Simulation summary

Task: estimate the GGA-PBEsol result for Fe5Co5PtNi in Imm2 (+1% biaxial strain in the (001) plane, other dimensions held) (remark: doubtful).
Answer: energy relative to the unstrained cell 2.843 meV/atom

Q: What does GGA-PBEsol give for ScAuAl in P-62c ((10-10) plane strained biaxially by +1.6%, remaining dimensions unchanged) (remark: doubtful: the k-mesh, or the interpolation on it, may be too coarse)?
A: The energy relative to the unstrained cell is 7.094 meV/atom.

Task: estimate the r2SCAN meta-GGA result for Cs2InF5 in P4/mmm (ε_biax = -1.5% in the (001) plane).
Answer: energy relative to the unstrained cell 1.919 meV/atom and mean in-plane stress, positive in tension -0.532 GPa

Task: estimate the non-SCC DFTB (tight binding) result for SiO2 in P21 (sheared by +1.5% between the [100] and [010] axes).
Answer: energy relative to the unstrained cell 0.267 meV/atom and shear stress 0.412 GPa

Task: estimate the r2SCAN meta-GGA result for MgZnCo4S8 in F-43m (ε_biax = -3% in the (111) plane).
Answer: energy relative to the unstrained cell 21.40 meV/atom and mean in-plane stress, positive in tension -7.130 GPa

Task: estimate the MACE-MPA-0 (machine-learned potential) result for TiVO4 in I41md (under uniaxial strain of -1% in the [100] direction).
Answer: energy relative to the unstrained cell 0.957 meV/atom and uniaxial stress, positive in tension -3.057 GPa

Task: estimate the GGA-PBEsol result for PbZrO3 in P21/m (+2.4% [010] uniaxial strain, lateral dimensions fixed).
Answer: energy relative to the unstrained cell 4.063 meV/atom and uniaxial stress, positive in tension 4.255 GPa

Q: What does PET-OMAD-S (machine-learned potential) give for Na2BePbP2 in P3m1 (ε_biax = -3% in the (0001) plane)?
A: The energy relative to the unstrained cell is 15.93 meV/atom and the mean in-plane stress, positive in tension is -4.149 GPa.

Q: What does PET-OMat-S (machine-learned potential) give for Mo2IrPt5 in Amm2 (ε_biax = +2% in the (001) plane)?
A: The energy relative to the unstrained cell is 16.00 meV/atom and the mean in-plane stress, positive in tension is 8.040 GPa.

Task: estimate the PET-OMat-S (machine-learned potential) result for Co6PtNi in C2/m (under uniaxial strain of +1.2% in the [100] direction).
Answer: energy relative to the unstrained cell 1.021 meV/atom and uniaxial stress, positive in tension 2.337 GPa

Task: estimate the SevenNet-0 (machine-learned potential) result for Sr2Cu3O5 in Cmmm (under uniaxial strain of -1.6% in the [100] direction).
Answer: energy relative to the unstrained cell 1.849 meV/atom and uniaxial stress, positive in tension -2.755 GPa

Task: estimate the PET-OMAD-S (machine-learned potential) result for CoIr3 in Pm-3m (ε_biax = +1.2% in the (001) plane).
Answer: energy relative to the unstrained cell 7.199 meV/atom and mean in-plane stress, positive in tension 7.110 GPa